Simulation summary

When ZnEt2 adsorbed on GaN(0001), with three Cl for every four top Ga atoms (associative (non-dissociative) adsorption at 0.95 nm⁻²) is calculated with ωB97M-V//r²SCAN+rVV10 (remark: not checked against measurements; the slab has an unscreened polarization field), the adsorption energy, defined as E(adsorbate/surface) − E(surface) − E(free adsorbate) is -0.52 eV.
When diffusion of the interstitial F along the coincidence interface of tetragonal MoSi2(110) with Ti-terminated TiN(111) (4:9 surface unit cells, twist angle 0.1°, in-plane strain in TiN of 0.9% and 0.6%) is calculated with DFT-PBEsol (remark: the same calculation in r2SCAN missed its lab check; an idealized interface), the migration energy along [1̄11] is 1.49 eV, the in-plane diffusion barrier ⊥ [1̄11] is 1.49 eV, the lowest activation energy for migration along the boundary minus that in the bulk is 1.25 eV and the migration barrier in the easiest direction minus the bulk's, plus the segregation energy is -2.81 eV.
We ran r²SCAN+rVV10 on one triplet O2 molecule in non-crystalline SnO₂ (lowest-energy interstitial site of one cell, centre 1.83 Å from the nearest pristine host atom, shortest nonbonded contact O···O 2.38 Å, static configuration) (remark: a learned potential made the glass; the search can miss sites where the gas takes an electron or reacts) and found that its highest harmonic normal-mode frequency of the gas species with the glass network fixed is 1560 cm^-1, its 2nd highest harmonic eigenfrequency of the guest with the glass immobilised is 290 cm^-1, its 3rd highest harmonic vibrational wavenumber of the guest in the rigid glass is 270 cm^-1, its ω_harm of the guest (4th highest mode, fixed host) is 240 cm^-1, its ω_harm of the guest (5th highest mode, fixed host) is 220 cm^-1 and its ω_harm of the guest (6th highest mode, fixed host) is 140 cm^-1.
When the etch step H2O2(g) → H2O (near the surface, with no covalent bond to it) + O (on a further Si and a further Si), with the surface's Si-Si parted (the first reaction of H2O2 near the Si-Ge back bond of (*Ge)2(*GeH)SiH) on Si0.5Ge0.5(100)-(2×1), with one H on each dimer atom (near the site: one Ge that starts bonded to Si at 2.39, Si at 2.40, Si at 2.44 and Ge at 2.45 Å, 1.22 nm² cell) is calculated with r²SCAN+rVV10 (remark: one random arrangement of the alloy), the change in the slab's outward dipole per simulation cell on going from the unreacted surface to the saddle point is 0.03 e Å, the transition-state Hirshfeld charge of the reacting germanium atom is 0.00 e, the transition-state Hirshfeld charge of the reacting silicon atom is 0.09 e and the Δμz per cell (surface with adsorbed products − initial surface, z pointing out of the surface) is -0.07 e Å.
When the reaction (Cp)* → cyclo[CCHCHCHCH]* + H* on Mo/N-terminated β-Mo2N(001) is calculated with optB88-vdW//rev-vdW-DF2 (remark: the same calculation in rev-vdW-DF2 missed its lab check), the energy barrier for the surface reaction from the adsorbed initial state is 0.63 eV.
When a Ga atom (bonded to 4 O at 1.86 to 1.91 Å) in amorphous In-Ga-Zn oxide (In:Ga:Zn = 3:2:1) (defect-free, quenched sample 5) is calculated with DFT-r2SCAN (remark: such values missed their lab check; a learned potential made the glass), the ⁷¹Ga quadrupolar coupling constant C_Q is 12.9 MHz and the quadrupole asymmetry parameter η is 0.73.
When the reaction O-WF4(OH)* + H2O → O-WF3(OH)2* + HF (co-reactant's ligand exchange; following O-H* + WF6 → O-WF5* + HF and then O-WF5* + H2O → O-WF4(OH)* + HF; the grafted W is bonded to one O of the surface) on α-cristobalite SiO₂(101) surface with 4.9 single silanol groups/nm² (cell area 1.63 nm²) is calculated with transition-state theory on HSE06-D3(BJ)//r²SCAN+rVV10 with a ωB97M-V cluster correction (remark: r2SCAN+rVV10 missed its lab check on barriers), the lg(k/s⁻¹) for passage over the barrier from the adsorbed state at 300 °C is 0.7 and the lg(k/s⁻¹) for passage over the barrier from the adsorbed state at 400 °C is 2.5.
When La/Ga co-doped BaTiO₃ perovskite (4 La replacing Ba and 4 Ga replacing Ti per 8 f.u.) (unstressed Cc phase, one quasi-random configuration, a ≤ b ≤ c in the pseudocubic frame) is calculated with DFT-PBEsol (remark: the same calculation in PBEsol on the r2SCAN+rVV10 structure missed its lab check), the optical dielectric constant ε_opt (E ∥ a) is 5.64, the high-frequency relative permittivity ε∞ in the b direction is 5.64 and the optical dielectric constant along the c axis is 5.69.
When the reaction Ni(dmap)2* → Ni(CH3N(CH3)CH2C(CH3)O)(dmap)* + H* on Ni/Si-terminated NiSi(111) precovered with 3.9 I per nm² (1.54 nm² cell, dmap: 1-dimethylamino-2-propoxide) is calculated with r²SCAN+rVV10//rev-vdW-DF2 (remark: the same calculation in rev-vdW-DF2 missed its lab check on clean surfaces' barriers; the saddle has no imaginary mode on a rigid slab; any barrier to entering the layer is left out), the transition-state energy referenced to the vapor-phase reactant is -1.92 eV.
When a F interstitial adjacent to a substitutional Cl impurity at the C site in 4H-SiC in P6₃mc (4H polytype, charge +1, spin 1/2, on the hexagonal site of C, about C1 symmetry, nucleus: Si with 4 C at 1.87 to 1.91 Å, 3.13 Å from the atom with the most spin) is calculated with r²SCAN on HSE06 geometries (remark: the isotropic part lacks core polarization), the ²⁹Si isotropic hf coupling (Axx + Ayy + Azz)/3 is -30.1 MHz and the axial component b of the ²⁹Si hyperfine tensor (A∥ = a + 2b) is -2.11 MHz.
When a Ga atom (bonded to 4 O; 3.65 Å from the defect) at interstitial H (charge -1; as a hydroxyl; nearest metals Ga at 2.5 Å, Ga at 2.6 Å, Ga at 2.9 Å, Ga at 3.2 Å and Ga at 3.2 Å) in amorphous Ga2O3 is calculated with LAK on r²SCAN geometries (remark: such values missed their lab check; a learned potential made the glass; it may ionize in a larger cell; metals trap two of the electrons), the ⁷¹Ga quadrupolar coupling constant C_Q is 18.0 MHz.
When an intermediate species in the vapor-phase oxidative addition RuCl₄ + N₂H₄ → Ru(NH₂)₂Cl₄ (spin multiplicity 1, containing both the breaking and the forming bonds) is calculated with PBE0-D3(BJ)//ωB97X-D3(BJ) (remark: not checked against measurements; a ground state's spin is unsure; spin-contaminated), the ΔH_298 with respect to the isolated reactants is -121.4 kJ/mol.